DFT results

Cu$_4$Al$_2$InBS$_8$ (space group C2) was studied in B3PW91 (remark: doubtful: it includes the strain energy of another functional's geometry), where its mixing enthalpy with respect to I$\bar{4}$ Cu$_2$AlBS$_4$ and I$\bar{4}$ Cu$_2$AlInS$_4$ equals 40.13 meV atom⁻¹.